{"formula": "methyl-terminated OSG (SiCOH) with Me/Si = 1.0 (Si₂₂C₂₂O₃₃H₆₆ cell)", "case": "reaction Si-CH3 + CH3OH → Si-OCH3 + CH4 of one molecule with one Si-CH3 bond, at one 1.84 Å bond picked as typical, with the attacked Si bonded to 3 O and 1 C, and the leaving C to 3 H and 1 Si at angles of 110°, 111° and 112° to the bond, with the molecule beside it, before it reacts", "xc": "r²SCAN+rVV10", "remark": "the glass is a bond-switching model", "distance from the attacked Si to the leaving C [Å]": 1.84, "distance from the attacked Si to the molecule's O [Å]": 3.69, "distance from the molecule's O to the transferred H [Å]": 0.97, "distance from the leaving C to the transferred H [Å]": 2.90}
{"formula": "hydrogen-free a-SiOC containing 9 at.% carbon (Si₄₂C₁₀O₆₄ cell)", "case": "reaction Si-C + HBr → Si-Br + H-C of one molecule with one Si-C bond, at one 1.85 Å bond picked as typical, with the attacked Si bonded to 3 O and 1 C, and the leaving C to 4 Si at angles of 106°, 114° and 122° to the bond, in the product", "xc": "r²SCAN+rVV10", "remark": "the glass is a bond-switching model", "distance from the attacked Si to the leaving C [Å]": 3.62, "distance from the attacked Si to the molecule's Br [Å]": 2.18, "distance from the molecule's Br to the transferred H [Å]": 4.58, "distance from the leaving C to the transferred H [Å]": 1.08}